tetragonal barium titanium oxide, Ce replacing Ba / r2SCAN with HSE06 band edges (remark: the perfect host is probably unstable at 0 K; less sure for a partly filled d or f shell; the host's gap is unsure; not checked against measurements) / trap level E$_{t}$ − E$_{v}$ (2+/+): 1.91 eV / trap depth E$_{c}$ − E$_{t}$ (2+/+): 1.40 eV
Os2Al3 [I4/mmm], O at a vacancy of Os near Os on Al's site, replacing one 2a Al atom / RPBE + defect scattering theory (remark: not checked against measurements; spin-orbit coupling would change it; it's magnetic in only some functionals) / Tr(Δρ$_{0}$)/(3c) (c → 0): 97.6 μΩ cm per at.%
baddeleyite-type hafnium dioxide, H–Ba complex (H$_\text{i}$–Ba$_\text{Hf}$), charge 0, spin 1/2, about C1 symmetry, nucleus: H with 1 O at 0.97 Å, 1 Hf at 2.37 Å and 1 Ba at 2.95 Å, part of the defect, 5.6 Å from the atom with the most spin / PBEsol on HSE06 geometries (remark: this charge is never the stable one) / ¹H isotropic hyperfine coupling constant: 0.01 MHz / axial component b of the ¹H hyperfine tensor (with A∥ = a + 2b): 0.67 MHz / N↑ − N↓ in the atom's Voronoi cell: 0.000 electrons
bare θ-TaN(0001), ending in Ta, surface Ta atom (bonded to H and 3 N; level with the adsorbate-free surface's top heavy atom; one of 2 alike) beside reacted hexafluoroacetylacetone (enol) (split into C5HF6O2 (on Ta) and H (on Ta)), coverage 1.12 per nm² / r2SCAN on r2SCAN+rVV10 geometries (remark: the surface is metastable, as it has a lower form; other products may be lower) / ground-state Bader charge of Ta: 1.00 e / final-state Bader charge of Ta, including the core-hole charge: 0.30 e / range of initial-state Ta 4f7/2 core-level shifts among like atoms (max − min): 0.05 eV
otherwise hydrogen-saturated 2×1 silicon (001) surface, band of the bend of SiH bonded to three Si (2 modes per cell) at the reacting site after the step H2O(g) → OH* + H* (at the two atoms of one dimer (bare Si and bare Ge)), cell covering 2.4 square nanometres / DFT (PBEsol) (remark: not checked against measurements; the product may have lower forms) / I$_{IR}$ per cell (E ⊥ surface): 0.0 km/mol
O diffusion along the Σ13 (431)[-111] symmetric tilt grain boundary in bcc W / r2SCAN meta-GGA (remark: this method missed its lab check) / ΔE$_{seg}$ (reference: most stable solute site in bulk W, negative = segregation favored): -3.07 eV
pristine TiN (100) facet, C atom (in C2H5; bonded to 2 H and C, and to Ti of the surface) of the adsorbed product of the step GaEt3 → GaEt2* + Et*, coverage = 0.86/nm2 / r2SCAN+rVV10 (remark: the product may have lower forms) / min. C-H bond distance: 1.09 angstrom / largest bond length d(C–H): 1.10 angstrom / r(C-C): 1.52 angstrom / C(adsorbate)-Ti(surface) bond distance: 2.20 angstrom / height above the topmost non-hydrogen atom of the adsorbate-free surface: 2.2 angstrom
non-crystalline In-Ga oxide of metal composition In:Ga = 1:5, O atom (bonded to 3 Ga; 3.09 Å from the defect) at an O vacancy (charge 0; the missing O was bonded to 3 Ga; nearest metals Ga at 1.5 Å, Ga at 1.7 Å, Ga at 1.9 Å, Ga at 3.6 Å and Ga at 3.6 Å) / LAK on r2SCAN geometries (remark: such values missed their lab check; a learned potential made the glass) / ¹⁷O quadrupolar coupling constant C_Q: 6.02 MHz